| Formula | Symmetry | System | Method | Remark | Result |
|---|---|---|---|---|---|
| reaction Pt(CH3)2(cod)(g) + 20 N2O(g) → Pt(s) + 10 CO2(g) + 9 H2(g) + 20 N2(g) | - | cod: 1,5-cyclooctadiene | RPBE//rev-vdW-DF2 | this method missed its lab check, putting depositions too far uphill | reaction energy from total electronic energies -46.17 eV; reaction free energy at 200 °C with each gas at 1 bar -60.58 eV; reaction free energy at 300 °C with each gas at 1 bar -63.05 eV; reaction free energy at 400 °C with each gas at 1 bar -65.59 eV |
| beta-silicon nitride | P6₃/m | complex of O in an interstitial position and a P atom occupying a Si lattice site, μ_tot(q = -2) = 1 μB, μ_tot(q = -3) = 0 μB, q = -2 in a metastable atomic configuration | DD-r2SCAN + one-dimensional multiphonon theory with HSE06 coupling | it has rearranged away from the named sites; one charge is never the lowest (negative U); the repulsion is overstated; such values missed their lab check badly, and real capture can be far faster | electron capture cross section by direct multiphonon emission at 300 K for the defect in charge state -2 1.1e-23 cm² |